Within DFT-r2SCAN, a Zn atom (neighbours O at 1.86, 1.88 and 1.98 Å; nearest metal Zn at 2.89 Å; 2.18 Å from the defect) at an O vacancy (charge +1; the missing O was bonded to 2 In, 1 Ga and 1 Zn; nearest metals Zn at 2.2 Å, In at 2.2 Å, In at 2.4 Å, Ga at 2.8 Å and Zn at 3.2 Å) in amorphous InGaZnO4 (remark: a learned potential made the glass; it may ionize in a larger cell; this form is never the stable one in HSE06) is found to have a local s spin magnetization inside the PAW sphere of 0.008 electrons, a spin-up minus spin-down p occupancy of the atom's PAW sphere of 0.011 electrons and a net spin of d character in the atom's projector augmented-wave sphere of 0.009 electrons.